Simulation summary

When silicon on a lattice site in diamond-cubic germanium in No. 227 (at the measured lattice, charge 0) is calculated with r2SCAN (remark: such values missed their lab check; one k-point can split like atoms by about 0.3 eV), the initial-state chemical shift of the Ge 2p binding energy with respect to the defect-free host, averaged over 4 atoms located 2.4 Å from the center of the defect is -0.03 eV and the initial-state chemical shift of the Ge 2p binding energy with respect to the defect-free host, averaged over 11 atoms located 4.0 Å from the center of the defect is 0.01 eV.
When carbon in an interstitial position in zincblende SiGe (an ordered alloy, charge 0) is calculated with r2SCAN (remark: such values missed their lab check; one k-point can split like atoms by about 0.3 eV), the Ge 2p binding energy shift relative to defect-free bulk in the initial-state approximation (single atom 1.9 Å from the defect centre) is 0.30 eV, the initial-state chemical shift of the Ge 2p binding energy with respect to the defect-free host, averaged over 4 atoms located 3.3 Å from the center of the defect is -0.25 eV, the initial-state chemical shift of the Ge 2p binding energy with respect to the defect-free host, averaged over 2 atoms located 3.8 Å from the center of the defect is 0.23 eV, the Ge 2p binding energy shift relative to defect-free bulk in the initial-state approximation (single atom 4.0 Å from the defect centre) is 0.12 eV and the Ge 2p binding energy shift relative to defect-free bulk in the initial-state approximation (single atom 4.1 Å from the defect centre) is 0.13 eV.
We ran r2SCAN on an oxygen monovacancy in alpha-quartz germania (charge 0) (remark: such values missed their lab check) and found that its Ge 2p binding energy shift relative to defect-free bulk in the initial-state approximation (single atom 1.4 Å from the defect centre) is 0.15 eV, its Ge 2p binding energy shift relative to defect-free bulk in the initial-state approximation (single atom 1.5 Å from the defect centre) is 0.16 eV, its O 1s binding energy shift relative to defect-free bulk in the initial-state approximation (single atom 2.5 Å from the defect centre) is -0.05 eV, its O 1s binding energy shift relative to defect-free bulk in the initial-state approximation (single atom 2.6 Å from the defect centre) is 0.02 eV, its O 1s binding energy shift relative to defect-free bulk in the initial-state approximation (single atom 2.7 Å from the defect centre) is -0.04 eV and its initial-state O 1s ΔBE referenced to the defect-free host (1 atom, distance to defect center 2.8 Å, algebraic minimum over 2 nonequivalent sites at that distance) is -0.21 eV.